Calculated properties

r2SCAN on HSE06 geometries run on α-quartz O₂Si (space group P3₂21), Li–N defect pair (Liᵢ–N_O), charge +1, spin 1/2, about C1 symmetry, nucleus: O with 2 Si at 1.60 to 1.62 Å, 2.67 Å from the atom with the most spin (remark: in a test radical the isotropic part was over 25% off the all-electron value) finished: isotropic ¹⁷O hyperfine coupling a = -3.76 MHz, axial ¹⁷O hyperfine coupling b (A∥ = a + 2b) = -6.34 MHz